Calculated properties

Calculations on cesium indium telluride (CsIn3Te5) (Cm, monoclinic) with r²SCAN+rVV10 yield an average volume per atom of 39 Å³/atom.
Calculations on intermetallic La5Ni2Sn (Ima2, orthorhombic) with DFT-PBEsol yield an E_f of -0.4 eV atom⁻¹.
With r²SCAN+rVV10, we obtain for lithium zirconium selenide (LiZrSe2) (P-3m1, trigonal) an E_f of -1.6 eV atom⁻¹.
Calculations on TiFe4B8 (Imm2) with DFT-r2SCAN yield a density ρ of 5.57 g cm⁻³, a cohesive energy per atom of 5.91 eV atom⁻¹ and a N(EF) of 0.451 per eV per atom.